Computed values

Task: estimate the RPBE result for atomic oxygen on the bare Pt(111) surface (coverage 0.94 per nm²) (remark: the same calculation in r2SCAN+rVV10 missed its lab check).
Answer: adsorption energy (negative if bound) -3.79 eV and adsorption energy (against half a free O2 molecule) -0.89 eV

Task: estimate the optB88-vdW//rev-vdW-DF2 result for CH3F adsorbed on Si-terminated hexagonal MoSi2(10-11) (remark: the same calculation in rev-vdW-DF2 missed its lab check).
Answer: adsorption energy (negative if bound) -0.28 eV and formation energy (against CH4(g), HF(g) and H2(g)) 0.79 eV

Q: What does r²SCAN+rVV10 give for benzaldehyde adsorbed on Ru(0001), with a quarter layer of O in hcp hollows (2×2) (coverage 0.99 per nm², intact) (remark: not checked against measurements; a bond of the surface opens)?
A: The adsorption energy (negative if bound) is -1.89 eV.

Q: What does RPBE//rev-vdW-DF2 give for Cu(hfac)2 adsorbed on Al-terminated θ-CuAl2(001) precovered with 1.1 hfac per nm² (1.83 nm² cell, hfac: hexafluoroacetylacetonate) (remark: the same calculation in rev-vdW-DF2 missed its lab check on clean surfaces; the surface itself rearranges; the layer rearranges into a higher form than its reference, and a lower one may exist)?
A: The adsorption energy (negative if bound) is -1.68 eV.

Task: estimate the HSE06-D3//r²SCAN+rVV10 result for C2H6 adsorbed on α-cristobalite SiO2(101) with 4.9 Si-CH3 per nm² (coverage 0.61 per nm², intact) (remark: not checked against measurements).
Answer: adsorption energy (negative if bound) -0.23 eV

Task: estimate the rev-vdW-DF2//r²SCAN+rVV10 result for SnBr4 adsorbed on hydroxylated α-Al2O3(0001), with 15.3 bridging OH per nm² (coverage 0.73 per nm², intact) (remark: not checked against measurements; a bond of the surface opens).
Answer: adsorption energy (negative if bound) -0.75 eV

Q: What does ωB97M-V//r²SCAN+rVV10 give for atomic chlorine adsorbed on the GaN(10-10) surface with one OH on each topmost Ga atom and one H on each topmost N atom (coverage 1.01 per nm²) (remark: not checked against measurements)?
A: The adsorption energy (negative if bound) is -0.62 eV and the adsorption energy (against half a free Cl2 molecule) is 0.64 eV.

Task: estimate the rev-vdW-DF2//r²SCAN+rVV10 result for MeOH adsorbed on a free monolayer of h-BN (coverage 0.74 per nm², intact) (remark: not checked against measurements).
Answer: adsorption energy (negative if bound) -0.20 eV

Task: estimate the r²SCAN+rVV10 result for GaMe3 adsorbed on Ir(111), with a quarter layer of O in fcc hollows (2×2) (coverage 0.98 per nm², intact) (remark: not checked against measurements; at best metastable, as a reacted form is lower in r2SCAN+rVV10).
Answer: adsorption energy (negative if bound) -0.97 eV

Task: estimate the optB88-vdW//rev-vdW-DF2 result for Si2H6 adsorbed on Mo(321) (remark: the same calculation in rev-vdW-DF2 missed its lab check; some starts fell apart, so it may be short-lived).
Answer: adsorption energy (negative if bound) -2.53 eV and formation energy (against SiH4(g) and H2(g)) -2.40 eV

Task: estimate the rev-vdW-DF2//r²SCAN+rVV10 result for ClF3 adsorbate on a fluorinated m-ZrO2(-111) slab, 18.0 F atoms/nm² (coverage 0.75 per nm², intact) (remark: not checked against measurements; partly dissociated, with a bond stretched by over 18%; the surface is metastable, as it has a lower form; a bond of the surface opens).
Answer: adsorption energy (negative if bound) -0.72 eV

Task: estimate the RPBE-D3//r²SCAN+rVV10 result for CHF3 adsorbed on fluorinated β-Ga2O3(010), with 2.9 terminal F and 8.7 bridging F per nm² (coverage 0.73 per nm², intact) (remark: not checked against measurements; the surface is metastable, as it has a lower form).
Answer: adsorption energy (negative if bound) -0.31 eV